First-principles data

r2SCAN predicts that Sc$_{2}$Rh$_{3}$Cd$_{2}$ (space group I4/mmm) has a magnetic moment per atom of 0.0 μB/atom.

r2SCAN predicts that V$_{13}$S$_{24}$ (space group P$\bar{3}$1m) (remark: the magnetic order is undecided) has a magnetic moment per atom of 0.5 μB/atom.

r2SCAN gives Nb$_{2}$InC (space group Cmcm) a magnetic moment per atom of 0.0 μB/atom.

HSE06 predicts that InSe (space group Pnnm) has a magnetic moment per atom of 0.0 μB/atom.

r2SCAN predicts that Na$_{2}$Cd$_{15}$Si$_{8}$O$_{32}$ (space group P$\bar{1}$) has a magnetic moment per atom of 0.0 μB/atom.

r2SCAN+rVV10 gives Ca$_{3}$Ga$_{2}$As$_{2}$Te$_{2}$ (space group R$\bar{3}$m) a magnetic moment per atom of 0.0 μB/atom.

PBE0 predicts that CaLaBiO2F4 (space group P3m1) has a magnetic moment per atom of 0.0 μB/atom.

r2SCAN predicts that Eu3GaO (space group Cmcm) has a magnetic moment per atom of 0.0 μB/atom.